Simulation summary

tetragonal ordered Cd0.5Hg0.5Se (P4/mmm), relaxed from orthorhombic Amm2 | LAK (remark: doubtful: it includes the strain energy of another functional's geometry) | formation energy -0.2 eV/atom
tetragonal SrAl2HfO6 (P4/mmm) | r2SCAN+rVV10 | formation energy -3.3 eV/atom
orthorhombic Mn2Fe3Co3 (Pmm2) | PET-OMat-S (machine-learned potential) | formation energy 0.0 eV/atom
monoclinic ordered Na0.25Rb0.75H (C2) | PET-MAD-S 1.6 (machine-learned potential) | formation energy -0.2 eV/atom
orthorhombic LiTi2N3 (Cmcm) | PET-OMAD-S (machine-learned potential) | formation energy -1.5 eV/atom
tetragonal AgCoNbO4 (P4322) | PBE+U | formation energy -1.9 eV/atom
tetragonal LuFe4Al8 (I4/mmm) | DFT-PBE | formation energy -0.4 eV/atom
trigonal ordered In0.5Ga0.5Sb (P3m1) | DFT (LDA) (remark: doubtful: it includes the strain energy of another functional's geometry) | formation energy -0.1 eV/atom
rhombohedral In4NP2As (R3m) | PET-OMat-S (machine-learned potential) | formation energy 0.0 eV/atom
orthorhombic Ga3As2Sb (C222) | optB88-vdW (remark: doubtful: it includes the strain energy of another functional's geometry) | formation energy -0.2 eV/atom
monoclinic ordered Cd0.5Zn0.5S (Pm) | DFT-PBE (remark: doubtful: it includes the strain energy of another functional's geometry) | formation energy -0.7 eV/atom
GaBSb2 (P-4m2) | PET-OMAD-S (machine-learned potential) | formation energy 0.2 eV/atom
trigonal InGa2As2Bi (P3m1) | DFT-PBE | formation energy -0.1 eV/atom
trigonal Hf8Al2C3N3 (P-3m1) | PW91 (remark: doubtful: it includes the strain energy of another functional's geometry) | formation energy -1.2 eV/atom
orthorhombic Sn3Pb3Si2 (Pmm2) | PET-OMat-S (machine-learned potential) | formation energy 0.2 eV/atom
hexagonal MnBN2 (P-6m2) | rVV10 | formation energy 0.0 eV/atom
trigonal ReVS2Se2 (P3m1) | PBE+D3(BJ) | formation energy -0.6 eV/atom
CaCdGeSe3 (P-6) | DFT (LDA) (remark: doubtful: it includes the strain energy of another functional's geometry) | formation energy -0.6 eV/atom
monoclinic YSc2N3 (P2/m) | DFT-PBE | formation energy -1.8 eV/atom
trigonal BaSrCdAs2 (P3m1) | DFT-PBEsol | formation energy -0.8 eV/atom
CoNiB2 (Amm2) | RPBE (remark: doubtful: it includes the strain energy of another functional's geometry) | formation energy -0.3 eV/atom
rhombohedral ordered CdGe0.5Si0.5O3 (R3) | LAK (remark: doubtful: it includes the strain energy of another functional's geometry) | formation energy -2.0 eV/atom
Sc2TaNbO8 (P1) | DFT-r2SCAN | formation energy -3.4 eV/atom
Cs5LiS6 (Amm2) | DFT-PBE | formation energy -0.9 eV/atom
tetragonal Pb3CGe2 (I-4m2) | optB88-vdW (remark: doubtful: it includes the strain energy of another functional's geometry) | formation energy 0.8 eV/atom
rhombohedral CoNi (R-3m) | PET-OMat-S (machine-learned potential) | formation energy 0.0 eV/atom
tetragonal ordered Mg0.25Hg0.5Zn0.25Se (I-42m) | DFT-PBEsol | formation energy -0.5 eV/atom
trigonal NaInB2C2 (P-3m1) | DFT-PBEsol | formation energy 0.2 eV/atom
tetragonal BaYCu2O5 (P4/mmm) | DFT-PBE | formation energy -1.9 eV/atom
hexagonal ordered W0.5Mo0.5NBr (P-6m2) | PBE+D3(BJ) | formation energy 0.2 eV/atom
monoclinic Sn4PbGeS6 (C2/m) | DFT-r2SCAN | formation energy -0.4 eV/atom
AuH4BiO4 (P2/m) | DFT-r2SCAN (remark: doubtful: it includes the strain energy of another functional's geometry) | formation energy -0.9 eV/atom